Computed values

Pb5Se4Te (#166) by r2SCAN → unit-cell parameter a 4.419 Å, c 54.09 Å, mass density 8.058 g cm⁻³, ⟨d_NN⟩ 3.110 Å
YZr2Ni (#99) by r2SCAN → unit-cell parameter a 3.248 Å, c 8.262 Å, mass density 6.288 g cm⁻³, ⟨d_NN⟩ 2.878 Å
ZnCdSSe (#8), external pressure of 1 GPa by r2SCAN → unit-cell parameter a 15.05 Å, b lattice parameter 4.025 Å, c 7.052 Å, mass density 5.075 g cm⁻³, ⟨d_NN⟩ 2.411 Å, min. Se–1NN distance 2.447 Å
WMoSi3C5 (#160) by r2SCAN → unit-cell parameter a 3.098 Å, c 41.02 Å, mass density 6.198 g cm⁻³, ⟨d_NN⟩ 1.918 Å